We ran r²SCAN ΔSCF on r²SCAN+rVV10 geometries on an O atom (in Cl4MoO; bonded to Mo, and to Si of the surface) of reacted MoOCl4 (inserted into a surface Si-O bond) on dried a-SiO2 slab with a free OH coverage of 1.4 nm⁻² and strained Si exposed at the surface (adsorbed at an areal density of 0.69/nm²) (remark: its lab check passed, but had no case like this; one small patch, and a learned potential made the glass; the surface is metastable, as it has a lower form; other products may be lower) and found that its O 1s XPS peak position on a binding-energy scale zeroed at the adsorbate-free surface's vacuum level and calibrated with one measured line is 537.57 eV, its E_B(O 1s) − E_B(substrate O 1s) is -0.60 eV, its O 1s CLS in the initial-state approximation, relative to the substrate peak is 0.92 eV and its relaxation contribution to the O 1s chemical shift with respect to the substrate peak is -1.52 eV. When Ti(HCl)(NH)Cl3 adsorbed on N/Ti-terminated TiN(100) is calculated with r²SCAN+rVV10//rev-vdW-DF2 (remark: the same calculation in rev-vdW-DF2 missed its lab check), the E_f (vs. Ti(s), HCl(g), NH3(g), H2(g)) is -8.51 eV.